We ran HSE06, as a correction to r2SCAN on the (001) surface of SrO2 (space group I4/mmm) and found that its electron affinity (EA) from the HSE06 hybrid functional is 1.21 eV and its ionisation energy calculated with HSE06 is 5.89 eV.

When the (310) surface of Gd2TiO5 (space group C2/c) is calculated with HSE06, as a correction to r2SCAN (remark: the crystal distorts in a learned potential), the electron affinity (EA) from the HSE06 hybrid functional is 2.10 eV and the ionisation energy calculated with HSE06 is 6.74 eV.

When a (010)-oriented Mo2Ra3O9 surface (space group Cm) is calculated with HSE06, as a correction to r2SCAN+U (remark: a learned potential puts a cut that couldn't be used 0.25 J/m² lower), the electron affinity (EA) from the HSE06 hybrid functional is 2.67 eV and the ionisation energy calculated with HSE06 is 6.33 eV.

When a (100)-oriented ordered CsLiSe0.5S0.5 surface (space group C2/m) is calculated with HSE06, as a correction to r2SCAN (remark: the crystal distorts in a learned potential), the electron affinity (EA) from the HSE06 hybrid functional is 2.36 eV and the IP (HSE06, most stable facet) is 4.87 eV.

When a (011)-oriented Ba3PO2N2H surface (space group Pnma) is calculated with HSE06, as a correction to r2SCAN, the electron affinity (EA) from the HSE06 hybrid functional is -0.67 eV and the IP (HSE06, most stable facet) is 3.07 eV.

When a (100)-oriented monoclinic TaLaO4 surface is calculated with HSE06, as a correction to r2SCAN, the electron affinity (EA) from the HSE06 hybrid functional is 1.91 eV and the ionisation energy calculated with HSE06 is 6.96 eV.

When a (10-12)-oriented AcO4N surface (space group P-62c) is calculated with HSE06, as a correction to r2SCAN, the electron affinity (EA) from the HSE06 hybrid functional is 3.34 eV.

We ran HSE06, as a correction to r2SCAN on a (100)-oriented normal spinel Al2MgO4 surface and found that its electron affinity (EA) from the HSE06 hybrid functional is 0.26 eV and its ionisation energy calculated with HSE06 is 7.47 eV.

When a (10-10)-oriented LaO4N surface (space group P-62c) is calculated with HSE06, as a correction to r2SCAN, the electron affinity (EA) from the HSE06 hybrid functional is 2.50 eV.

When the (010) surface of Pb8Zr5Ti3O24 (space group Pm) is calculated with HSE06, as a correction to r2SCAN (remark: from the mean of two faces 0.4 eV apart; a learned potential puts a cut that couldn't be used 0.09 J/m² lower), the electron affinity (EA) from the HSE06 hybrid functional is 2.21 eV and the IP (HSE06, most stable facet) is 5.82 eV.

When a (0001)-oriented ZnErTlS3 surface (space group R-3m) is calculated with HSE06, as a correction to r2SCAN+rVV10 (remark: 4f levels left out), the electron affinity (EA) from the HSE06 hybrid functional is 2.21 eV.

We ran HSE06, as a correction to r2SCAN on a (110)-oriented Hf2La2O7 pyrochlore surface and found that its electron affinity (EA) from the HSE06 hybrid functional is 0.72 eV and its IP (HSE06, most stable facet) is 6.67 eV.

We ran HSE06, as a correction to r2SCAN on a (001)-oriented NbGaO4 surface (space group C2/m) and found that its electron affinity (EA) from the HSE06 hybrid functional is 3.00 eV and its ionisation energy calculated with HSE06 is 8.21 eV.

When a (10-1)-oriented BaTe3O9 surface (space group P2_1/m) is calculated with HSE06, as a correction to r2SCAN, the electron affinity (EA) from the HSE06 hybrid functional is 2.88 eV and the IP (HSE06, most stable facet) is 6.32 eV.

When a (0001)-oriented ilmenite-type NbLiO3 surface is calculated with HSE06, as a correction to r2SCAN, the electron affinity (EA) from the HSE06 hybrid functional is 2.13 eV and the IP (HSE06, most stable facet) is 7.74 eV. As measured, NbLiO3 (R3c) has an electron affinity of 1.5 eV.